{"formula": "ω-Nb", "xc": "GFN1-xTB (tight binding)", "lowest zone-center optical phonon frequency (negative if imaginary) [cm^-1]": -121.6}